{"formula": "Ba2SrSn2O7", "sg": "I4/mmm, tetragonal", "xc": "r²SCAN", "formation energy relative to the convex hull [meV atom⁻¹]": 15, "crystal binding energy relative to isolated atoms [eV per atom]": 5.23, "ρ_calc [g/cc]": 6.52, "ΔHf (incl. SOC) [eV per atom]": -2.541}
{"formula": "diopside-type CaMgGe2O6", "case": "T/K = 300", "xc": "r²SCAN", "frequency at which the normalised accumulated lattice thermal conductivity reaches 50% [cm^-1]": 85, "frequency at which the normalised accumulated lattice thermal conductivity reaches 90% [cm^-1]": 284}
{"formula": "CaAgBi", "sg": "P63/mmc", "xc": "r2SCAN+SOC", "remark": "The undoped crystal's own electrons and holes change the coefficient by 10 μV/K or more up to 10²⁰ per cm³ at 300 K, up to 10²⁰ at 600 K and up to 10²⁰ at 900 K, and the second set's often at heavier doping and lower temperature too. Those values, of which some even have their sign reversed, hang on the overlap, and on giving electrons and holes the same relaxation time. r2SCAN can close a real gap. HSE06 gives these bands no gap", "intrinsic electrical conductivity in the a direction divided by the relaxation time at 300 K [×10¹⁸ per Ω m s]": 44, "intrinsic electrical conductivity in the a direction divided by the relaxation time at 600 K [×10¹⁸ per Ω m s]": 47, "intrinsic electrical conductivity in the a direction divided by the relaxation time at 900 K [×10¹⁸ per Ω m s]": 51, "conductivity-to-relaxation-time ratio (undoped, c direction, 300 K) [×10¹⁸ per Ω m s]": 12, "conductivity-to-relaxation-time ratio (undoped, c direction, 600 K) [×10¹⁸ per Ω m s]": 13, "conductivity-to-relaxation-time ratio (undoped, c direction, 900 K) [×10¹⁸ per Ω m s]": 14}
{"formula": "MgSnP2", "sg": "I-42d", "case": "electrons", "xc": "r2SCAN+SOC", "S (300 K, doping 1e+18 cm⁻³) [uV/K]": -277, "S (300 K, doping 1e+19 cm⁻³) [uV/K]": -122, "S (300 K, doping 1e+20 cm⁻³) [uV/K]": -120, "S (300 K, doping 1e+21 cm⁻³) [uV/K]": -67}
{"formula": "BiRuO4", "sg": "C2/c", "case": "at 600 K", "xc": "r²SCAN", "frequency at which the normalised accumulated lattice thermal conductivity reaches 50% [cm^-1]": 58, "frequency at which the normalised accumulated lattice thermal conductivity reaches 90% [cm^-1]": 288}
{"formula": "Pt", "case": "T/K = 600", "xc": "r²SCAN", "frequency at which the normalised accumulated lattice thermal conductivity reaches 50% [cm^-1]": 89, "frequency at which the normalised accumulated lattice thermal conductivity reaches 90% [cm^-1]": 139}
{"formula": "RbC4N5", "sg": "P2_1/c, monoclinic", "xc": "HSE", "optical permittivity ε_opt": 2.35, "refractive index (RI)": 1.53, "linear birefringence": 0.237, "reflectance R (hν < Eg)": 0.044, "electronic polarizability αe [Å³ per formula unit]": 12.8}
{"formula": "K3Rh(C2O4)2Cl2·4H2O", "sg": "C2/m, monoclinic", "case": "p-type transport", "xc": "HSE06+SOC", "remark": "The holes are so heavy that they may hop rather than move in bands, which the calculation assumes", "S (600 K, doping 1e+18 cm⁻³) [uV/K]": 771, "S (600 K, doping 1e+19 cm⁻³) [uV/K]": 572, "S (600 K, doping 1e+20 cm⁻³) [uV/K]": 374, "S (600 K, doping 1e+21 cm⁻³) [uV/K]": 176}
{"formula": "In(TeO3)Cl", "sg": "P2_1/c, monoclinic", "xc": "r2SCAN+rVV10", "vibrational contribution to the free energy at 50 K [meV atom⁻¹]": 55, "vibrational contribution to the free energy at 100 K [meV atom⁻¹]": 53, "vibrational contribution to the free energy at 200 K [meV atom⁻¹]": 39, "vibrational contribution to the free energy at 298 K [meV atom⁻¹]": 18, "vibrational contribution to the free energy at 600 K [meV atom⁻¹]": -87, "vibrational contribution to the free energy at 1000 K [meV atom⁻¹]": -282}
{"formula": "Sn6SiO8", "sg": "P63mc", "xc": "r²SCAN", "bulk modulus [GPa]": 39}
{"formula": "Ag2CuSbS4", "sg": "I-42m", "case": "at 300 K", "xc": "r²SCAN", "frequency at which the normalised accumulated lattice thermal conductivity for 100 nm crystallites reaches 50% [cm^-1]": 46, "frequency at which the normalised accumulated lattice thermal conductivity for 100 nm crystallites reaches 90% [cm^-1]": 120}
{"formula": "K4CdBr6", "sg": "R-3c, rhombohedral", "case": "p-type transport", "xc": "HSE06+SOC", "remark": "The holes are so heavy that they may hop rather than move in bands, which the calculation assumes", "S (900 K, doping 1e+18 cm⁻³) [uV/K]": 814, "S (900 K, doping 1e+19 cm⁻³) [uV/K]": 616, "S (900 K, doping 1e+20 cm⁻³) [uV/K]": 418, "S (900 K, doping 1e+21 cm⁻³) [uV/K]": 219}